F-43m Li2AgSb(110) on C2/c SrAl4O7(001)
functional: r2SCAN+rVV10 with HSE06 band edges
VBM of Li₂AgSb relative to SrAl₄O₇: 4.38 eV
CBM of Li₂AgSb relative to SrAl₄O₇: -0.55 eV